[r²SCAN] rhombohedral In3 Na3 O8 Tc1 (R-3m, rhombohedral): separation of the two highest valence bands in the VBM spin channel = 0.00 eV
[r²SCAN] tetragonal Cu1 Pt4 Zn3 (I4/mmm, tetragonal): average volume per atom = 14.0 Å^3/atom
[r²SCAN] orthorhombic Au1 Cu3 In1 (Imma, orthorhombic): imaginary part of the interband dielectric function at 3 eV = 8.6, imaginary part of the interband dielectric function at 5 eV = 5.2
[r²SCAN+U] CaFeO2Cl (C2/m): largest sphere-integrated spin magnetic moment = 3.81 μ_B
[r²SCAN] monoclinic Am5 N6 Y1 (C2/m, monoclinic): N 2p electron count per atom (filled states) = 3.9, centre of gravity of the occupied N 2p states with respect to the Fermi energy = -2.71 eV
[r²SCAN] YPtZn (Pnma): main component Vzz of the EFG tensor at Y = 4.24 ×10²¹ V/m², quadrupole asymmetry parameter for yttrium = 0.03, main component Vzz of the EFG tensor at Zn = -3.31 ×10²¹ V/m², quadrupole asymmetry parameter for zinc = 0.38, magnitude of e²qQ/h at the Zn site = 9.77 MHz, highest pure quadrupole resonance frequency of zinc = 2.86 MHz
[r²SCAN] ScAg3Au12 (P4/mmm): ρλ along the worst axis = 15.2 ×10⁻¹⁶ Ω m²
[r²SCAN] orthorhombic B2 V1 Zr1 (Amm2, orthorhombic): imaginary part of the interband dielectric function at 3 eV = 15, imaginary part of the interband dielectric function at 5 eV = 10
[r²SCAN+U shifted to the HSE06 gap] Mg(VO)4(PO4)4 (P1): long-wavelength index of refraction = 1.97, electronic dielectric constant = 3.89, real part of the complex refractive index at 589 nm = 1.98, optical anisotropy Δn in the long-wavelength limit = 0.143, birefringence at a wavelength of 589 nm = 0.284, energy at which direct absorption first reaches 1 per micrometre = 2.02 eV
[r²SCAN shifted to the HSE06 gap + SOC] monoclinic B1 Bi1 S4 Sn1 (P2_1, monoclinic): long-wavelength index of refraction = 2.87, electronic dielectric constant = 8.26, real part of the complex refractive index at 589 nm = 3.35, optical anisotropy Δn in the long-wavelength limit = 0.319, birefringence at a wavelength of 589 nm = 0.515, energy at which direct absorption first reaches 1 per micrometre = 2.04 eV
[r²SCAN] orthorhombic Al4 Co2 Sc5 (Pbam, orthorhombic): incompressibility = 90 GPa
[r²SCAN+rVV10] monoclinic Au2 Ca1 Sb2 (P2_1/m, monoclinic): calcium 3d density of states at the Fermi energy per eV per calcium atom = 0.093, gold 5d density of states at the Fermi energy per eV per gold atom = 0.046, antimony 5s density of states at the Fermi energy per eV per antimony atom = 0.032, antimony 5p density of states at the Fermi energy per eV per antimony atom = 0.25